Computed values

HSE06 gives a Si dangling bond (backed by two Ge and one Si) with added Br near the interface of HfO2/SiO2 on Si0.75Ge0.25(001) strained to Si (0.6 Å into the Si0.75Ge0.25 from interface 4, the lower (001) face of Si0.75Ge0.25 against SiO2) (remark: one site in one model; the site was built around H, so may be tight; a lower structure may be missing; not checked against measurements) an E_pass (vs. Br2 molecules, E_F at Si0.75Ge0.25 midgap, exothermic if negative) of -1.07 eV and a passivation reaction energy (negative if exothermic) from HBr, releasing 1/2 H2 (Fermi level at mid-gap of Si0.75Ge0.25) of -0.53 eV.